Compound  Symmetry  Case  Method  Remark  Result
InAsS3  Pnma  Sb substituting for As, 1 in 8  rVV10  -  calculated largest gap near EF 0.917 eV; calculated highest occupied to lowest unoccupied eigenvalue gap 0.917 eV
(010) BaSnO3 surface  C2/c  film 10.4 angstroms in thickness  DFT-PBEsol  -  surface energy 0.91 J m-2
CoNi2Pt2Pd  I-4m2  -  EAM (force field)  -  K0 214 GPa
(010) YScInN3 surface  Pmmn  film 4.7 angstroms in thickness  PET-OMat-S (machine-learned potential)  -  surface energy 0.80 J m-2
MgGa2Te4  I-4  Bi at the Mg position, 1 in every 5 substituted  PBEsol+D3  doubtful: it includes the strain energy of another functional's geometry  energy of substitution 2.82 eV
CaMg8Al4  C2/m  -  HSE12s  -  DOS within ~0.4 eV of EF 0.351 states/eV per atom
(010) Ba3Au3Ag2 surface  Cmcm  film 11.6 angstroms in thickness  MACE-MPA-0 (machine-learned potential)  -  surface energy 0.37 J m-2
beta-MnB4O7  -  Si at the B position (site 1 of 2), 1 in every 16 substituted  DFT (LDA)  -  calculated largest gap near EF 2.020 eV; calculated highest occupied to lowest unoccupied eigenvalue gap 0.000 eV